Calculations on an ultrathin sheet of antimony tritelluride (uniaxially strained by +0.8% along a shortest lattice vector) with PBE (remark: without LO-TO splitting) yield an ω_max(Γ) of 169 cm⁻¹.
Calculations on CuZnO2 (space group P3m1) with PBE yield a density of 5.525 g/cm^3, a mean nearest-neighbour (NN) spacing of 1.982 angstrom, an a-axis lattice constant of 3.246 angstrom, a lattice parameter c of 10.60 angstrom and a mean bond length between the Cu site and its 4 nearest neighbours of 1.982 angstrom.
With PBEsol, we obtain for Zr6NbN7 (space group R-3m) ((0001) biaxial strain, ε = -1.5%) a relative change in the (0001) interplanar spacing of 1.367 %.
With HSE06, we obtain for an ultrathin sheet of BiSbSe2Te an ionization energy of 5.89 eV.
Calculations on Mg2EuPd9 (space group R-3m) with PBE+U yield a maximum site-projected spin moment of 6.700 μB.
Calculations on MgBi2SnO6 (space group Cm) with PBE yield a ΔHf of -1.56 eV atom⁻¹.
Calculations on ordered Mg0.25Cd0.25Zn0.5S (space group Pm) with PET-OMAD-S (machine-learned potential) yield a bulk modulus B0 of 65 GPa.
With r2SCAN, we obtain for Ta2NbC3 (space group P-3m1) a ΔHf of -0.73 eV atom⁻¹.
Calculations on Mg2ZnO3 (space group P-3m1) (-1.5% uniaxial strain parallel to [0001]) with PBEsol yield a static εr of 13.4.
With LDA (VWN), we obtain for RuCo5 (space group C2/m) a net magnetization of 1.10 μB per atom.
Calculations on potassium hexachloromolybdate(IV) (space group Fm-3m) ((111) biaxial strain, ε = +2.25%) with SCAN yield an average DOS within approximately ±0.2 eV of the Fermi level of 0.552 states/eV per atom, a spin polarization near EF of 100 % and a maximum site-projected spin moment of 1.783 μB.
With PBE, we obtain for an ultrathin sheet of antimony(III) selenide a theoretical band gap Eg of 0.54 eV.
With PBE, we obtain for KLuF4 (space group R-3m) (remark: doubtful) a hole effective mass (harmonic mean over directions) of 3.169 m₀.
As measured, NbGe2 (CrSi2 type, P6222) has a density of 8.2 g/cm³ (x-ray density). With PBE, we obtain for NbGe2 (space group I4/mmm) (started as Immm) a density of 7.993 g/cm^3, a mean nearest-neighbour (NN) spacing of 2.780 angstrom, an a-axis lattice constant of 3.398 angstrom, a lattice parameter c of 8.568 angstrom and a smallest separation between any niobium atom and another atom of 2.780 angstrom.
With LDA, we obtain for an ultrathin sheet of thallous iodide (isotropic in-plane strain of +0.5%) an ionization energy of 5.29 eV.
Calculations on LuDyFe4 (space group F-43m) ((001) biaxial strain, ε = -2.4%) with PBEsol yield a density of 10.96 g/cm^3, a mean nearest-neighbour (NN) spacing of 2.569 angstrom, a minimum first-shell distance around Dy of 2.858 angstrom, a largest Dy–ligand distance in the first coordination shell of 3.024 angstrom and a relative change in the (001) interplanar spacing of 2.712 %.